Crystal & System & Theory & Remark & net growth per cycle (GPC) of Sc at 100 °C [atoms/nm²] & net growth per cycle (GPC) of Sc at 200 °C [atoms/nm²] & net growth per cycle (GPC) of Sc at 300 °C [atoms/nm²] \\
\hline
thermal ALD of ScSi on Sc/Si-terminated ScSi(010) (axes c < a < b) from Sc(N(CH3)2)3, then Si2Cl6, then H2 & doses: 10 Pa for 2 s then 100 Pa for 10 s then 100 Pa for 10 s, with 5 s purges & a mean-field microkinetic model on RPBE//rev-vdW-DF2 (worse than guessing on published processes) & this model missed its lab check; the model has no silicide that is richer in Si; growth from the precursor alone may be false; the model has no sink for the precursor's carbon, so any that stays limits growth; some by-products' volatility is assumed; no growth of ScSi, with solid SiC favoured; that may be false, as this functional puts deposition too far uphill & 0.00 & 0.00 & 0.00 \\